Computed values

Calculations on Ag₃Zr₂F₁₄ [C2/m] with r2SCAN+DMFT at 600 K yield a share of a single magnetic ion species in the poorer gap edge's states by dynamical mean field theory (DMFT) of 63 %.
With r2SCAN+DMFT at 600 K, we obtain for rubidium tetratitanate [C2/m] a share of a single magnetic ion species in the poorer gap edge's states by dynamical mean field theory (DMFT) of 0.00 %.
Calculations on strontium nickel tungstate [I4/m] with r2SCAN+DMFT at 600 K yield a share of a single magnetic ion species in the poorer gap edge's states by dynamical mean field theory (DMFT) of 1 %.
Calculations on Ca₃Mo₂O₇ [Cc] with r2SCAN+DMFT at 600 K yield a share of a single magnetic ion species in the poorer gap edge's states by dynamical mean field theory (DMFT) of 0.00 %.
Calculations on rubidium iron tetrafluoride [Pmmn] with PBEsol+DMFT at 600 K yield a share of a single magnetic ion species in the poorer gap edge's states by dynamical mean field theory (DMFT) of 51 %.
With r2SCAN+DMFT at 600 K, we obtain for rock-salt MnN [Fm-3m] a share of a single magnetic ion species in the poorer gap edge's states by dynamical mean field theory (DMFT) of 0.00 % and a site-averaged persistent magnetic moment μ_Mn in DMFT of 3.13 μB.
Calculations on Mn₃N [P6₃22] with r2SCAN+DMFT at 600 K yield a share of a single magnetic ion species in the poorer gap edge's states by dynamical mean field theory (DMFT) of 0.00 % and a site-averaged persistent magnetic moment μ_Mn in DMFT of 2.97 μB.
With r2SCAN+DMFT at 600 K, we obtain for ZnV₃O₈ [Iba2] a share of a single magnetic ion species in the poorer gap edge's states by dynamical mean field theory (DMFT) of 20 %.
With r2SCAN+DMFT at 600 K, we obtain for Ca₂VO₃ [P-3m1] a share of a single magnetic ion species in the poorer gap edge's states by dynamical mean field theory (DMFT) of 76 %.
With r2SCAN+DMFT at 600 K, we obtain for HfV₃O₉ [C2] (double counting: following, bands: r2scan, kelvin: 600) a share of a single magnetic ion species in the poorer gap edge's states by dynamical mean field theory (DMFT) of 18 %.
Calculations on trivanadium pentoxide [P2/c] with r2SCAN+DMFT at 600 K yield a share of a single magnetic ion species in the poorer gap edge's states by dynamical mean field theory (DMFT) of 46 %.
Calculations on BaNi₄O₈ [R-3m] with r2SCAN+DMFT at 600 K yield a share of a single magnetic ion species in the poorer gap edge's states by dynamical mean field theory (DMFT) of 0.00 %.
With r2SCAN+DMFT at 600 K, we obtain for dichromium pentafluoride [C2/c] a share of a single magnetic ion species in the poorer gap edge's states by dynamical mean field theory (DMFT) of 39 % and a site-averaged persistent magnetic moment μ_Cr in DMFT of 3.43 μB.
With PBEsol+DMFT at 600 K, we obtain for nickel(II) selenate [Cmcm] a share of a single magnetic ion species in the poorer gap edge's states by dynamical mean field theory (DMFT) of 0.00 %.
Calculations on NaGdTi₂O₆ [Pmn2₁] with r2SCAN+DMFT at 600 K yield a share of a single magnetic ion species in the poorer gap edge's states by dynamical mean field theory (DMFT) of 0.00 %.
Calculations on double perovskite LiLa₂MoO₆ with PBEsol+DMFT at 600 K yield a share of a single magnetic ion species in the poorer gap edge's states by dynamical mean field theory (DMFT) of 0.00 %.